Simulation summary

## Co<sub>4</sub>In<sub>3</sub>Sn<sub>3</sub> (P2/c, No. 13)
r2SCAN results
near-Fermi-level density of states (DOS, window half-width ≈ 0.4 eV): 0.653 states/eV per atom

## trigonal Al1 In1 O6 W1 (P-31c), biaxially strained by -1.2% in the (11-20) plane
r2SCAN results
relative change in the (11-20) interplanar spacing: 0.907 %

## BaCa<sub>2</sub>NP (P4/mmm, No. 123)
HSE06 results
computed E<sub>g</sub>^dir: 0.496 eV

## YNiGe (P6<sub>3</sub>/mmc, No. 194)
PET-OMat-S (machine-learned potential) results
remark: without LO-TO splitting
highest-frequency Γ mode without LO–TO splitting: 231 cm⁻¹